Computed values

RPA@PBEsol run on VMn2Al5 (I4/mmm, No. 139) (remark: doubtful: it includes the strain energy of another functional's geometry) finished: ΔEf = -0.26 eV/atom
RPA@r2SCAN run on TiTe2 (P63/mmc, No. 194) finished: ΔEf = -0.68 eV/atom; vs expt.: TiTe2 (P-3m1): formation enthalpy = -50.9 kcal/mol
GGA-PBEsol run on CdPb3Se4 (I-42m, No. 121) finished: ΔEf = -0.32 eV/atom
r²SCAN run on Mg2Co2Ge (P4/mbm) (remark: doubtful) finished: ΔEf = -0.03 eV/atom